DFT results

1. Ni16VSi7O32 [P-43m, no. 215]: r2SCAN+U (remark: the magnetic order is undecided) max. atomic moment 1.70 μ_B, μ0M 0.02 T, min(E_non-FM) − EFM -10.4 meV per magnetic atom
2. CsAg2VSe3S [C2]: r2SCAN magnetic moment 0.00 Bohr magnetons per atom
3. CdZnSn2N4 [I-4]: r2SCAN+rVV10 D_calc 6.80 g/cc, formation energy with respect to competing phases 61 meV per atom, atomization energy per atom 3.67 eV per atom
4. CaGaB3O7 [Cmme, no. 67]: HSE06 HSE06 minimum same-k energy spacing from the lowest conduction band to the next near the conduction band minimum (up to 5 eV) 1.04 eV
5. Se16O31 [P1, no. 1]: r2SCAN+rVV10 cell volume per atom 14.7 Å3/atom
6. Hg3IrBr9 [P-3]: HSE06 calculated band gap 2.58 eV
7. LiB4 [Cmmm, no. 65]: r2SCAN D_calc 1.79 g/cc, formation energy with respect to competing phases 68 meV per atom, atomization energy per atom 5.43 eV per atom, Fermi-level density of states 0.01 per eV per atom
8. Nb3Al2C2 [I4/mmm, no. 139], (110) surface: the study of adsorption in HSE06+D4 (starting from r2SCAN's structures) HSE06+D4 adsorption energy of hydrogen -0.56 eV
9. Ta9C10 [P-1]: r2SCAN cell volume per atom 11.6 Å3/atom
10. YThCu6Be4 [P6/mmm, no. 191]: r2SCAN shear modulus 54 GPa, Young's modulus E 141 GPa
11. VSbO5 [P212121, no. 19]: r2SCAN calculated direct band gap 2.65 eV
12. NaAlSe2 [Pna21], (010) surface: r2SCAN surface energy γ 0.46 J/m^2